- Hf4ZrAg5 [P4/mmm]: PET-OMat-S (machine-learned potential) shear modulus (Hill average) 22.87 GPa, Young's modulus (Hill average) 63.97 GPa, elastic constant C11 110.5 GPa, elastic constant C12 102.7 GPa, elastic constant C13 93.47 GPa, elastic constant C33 154.2 GPa
- cubic BiAgSr2 [Fm-3m, #225]: N12 shear modulus (Hill average) 22.82 GPa, Young's modulus (Hill average) 55.44 GPa, energy relative to the P4/mmm (form 1) structure -84.66 meV/atom, Poisson's ratio (Hill average) 0.215, longitudinal speed of sound in a polycrystal 3.131 km/s, transverse speed of sound in a polycrystal 1.887 km/s
- tetragonal CoFe8 [I4/mmm, #139]: EAM (force field) shear modulus (Hill average) 77.82 GPa, Young's modulus (Hill average) 203.1 GPa, elastic constant C11 227.8 GPa, elastic constant C12 146.7 GPa, elastic constant C13 145.8 GPa, elastic constant C33 226.9 GPa
- orthorhombic HfAu2Cs2Se4 [C222, #21], fixed Cs2Ag2HfSe4 cell: PET-OMat-S (machine-learned potential) shear modulus (Hill average) 11.61 GPa, Young's modulus (Hill average) 28.81 GPa, Poisson's ratio (Hill average) 0.240, longitudinal speed of sound in a polycrystal 2.304 km/s, transverse speed of sound in a polycrystal 1.347 km/s, elastic Debye temperature 138.3 K
- monoclinic Ti2Hf2Si3 [C2/m, #12]: MACE-MPA-0 (machine-learned potential) shear modulus (Hill average) 67.52 GPa, Young's modulus (Hill average) 174.8 GPa, Poisson's ratio (Hill average) 0.294, longitudinal speed of sound in a polycrystal 5.479 km/s, transverse speed of sound in a polycrystal 2.959 km/s, elastic Debye temperature 386.1 K
- Au4Ag4Sn [I4/mmm]: MACE-MPA-0 (machine-learned potential) shear modulus (Hill average) 17.34 GPa, Young's modulus (Hill average) 48.90 GPa, elastic constant C11 108.7 GPa, elastic constant C12 74.69 GPa, elastic constant C13 86.19 GPa, elastic constant C33 107.7 GPa
- RhCo3Ag2 [Amm2]: PET-OMat-S (machine-learned potential) shear modulus (Hill average) 41.11 GPa, Young's modulus (Hill average) 112.7 GPa, Poisson's ratio (Hill average) 0.371, longitudinal speed of sound in a polycrystal 4.499 km/s, transverse speed of sound in a polycrystal 2.037 km/s, elastic Debye temperature 284.8 K
- monoclinic Y3ScGeBiSe2 [Pm, #6]: PET-OMat-S (machine-learned potential) shear modulus (Hill average) 34.93 GPa, Young's modulus (Hill average) 88.42 GPa, Poisson's ratio (Hill average) 0.266, longitudinal speed of sound in a polycrystal 4.244 km/s, transverse speed of sound in a polycrystal 2.397 km/s, elastic Debye temperature 269.2 K
- tetragonal BeMnSe2 [I-42d, #122]: PET-OMat-S (machine-learned potential) (remark: not the ground state) shear modulus (Hill average) 25.49 GPa, Young's modulus (Hill average) 67.22 GPa, elastic constant C11 88.80 GPa, elastic constant C12 52.72 GPa, elastic constant C13 49.09 GPa, elastic constant C33 77.84 GPa
- trigonal Pb2NaRbP2 [P3m1, #156]: PET-OMat-S (machine-learned potential) shear modulus (Hill average) 11.33 GPa, Young's modulus (Hill average) 28.76 GPa, elastic constant C11 45.33 GPa, elastic constant C12 14.52 GPa, elastic constant C13 12.05 GPa, elastic constant C33 26.43 GPa
- tetragonal NiPd2Fe [I4/mmm, #139]: EAM (force field) shear modulus (Hill average) 49.06 GPa, Young's modulus (Hill average) 134.2 GPa, elastic constant C11 213.1 GPa, elastic constant C12 141.8 GPa, elastic constant C13 156.6 GPa, elastic constant C33 188.3 GPa
- La3CuHfS7 [P63]: PET-OMat-S (machine-learned potential) (remark: doubtful: it relaxed to a cell whose proportions differ from the given one's by over 8%) shear modulus (Hill average) 16.61 GPa, Young's modulus (Hill average) 45.06 GPa, elastic constant C11 80.81 GPa, elastic constant C12 34.95 GPa, elastic constant C13 45.45 GPa, elastic constant C33 59.57 GPa
- tetragonal GaInCu2S4 [I-42m, #121]: PET-OMAD-S (machine-learned potential) shear modulus (Hill average) 27.56 GPa, Young's modulus (Hill average) 73.95 GPa, elastic constant C11 100.7 GPa, elastic constant C12 69.33 GPa, elastic constant C13 66.80 GPa, elastic constant C33 94.98 GPa
- tetragonal Fe2Ba2OSe2Br2 [I4/mmm, #139]: CHGNet 0.3.0 (machine-learned potential) (remark: doubtful: the cell is unstable against strain in DFT) shear modulus (Hill average) 12.48 GPa, Young's modulus (Hill average) 34.44 GPa, elastic constant C11 57.34 GPa, elastic constant C12 50.16 GPa, elastic constant C13 36.07 GPa, elastic constant C33 69.08 GPa
- RaSnCl6 [R-3]: PET-MAD-S 1.6+D3(BJ) (machine-learned potential) shear modulus (Hill average) 12.29 GPa, Young's modulus (Hill average) 31.49 GPa, elastic constant C11 33.41 GPa, elastic constant C12 11.45 GPa, elastic constant C13 18.60 GPa, elastic constant C33 68.41 GPa
- MgCd2ZnTe4 [Pmm2]: PET-OMAD-S (machine-learned potential) shear modulus (Hill average) 14.43 GPa, Young's modulus (Hill average) 38.72 GPa, Poisson's ratio (Hill average) 0.341, longitudinal speed of sound in a polycrystal 3.366 km/s, transverse speed of sound in a polycrystal 1.652 km/s, elastic Debye temperature 173.3 K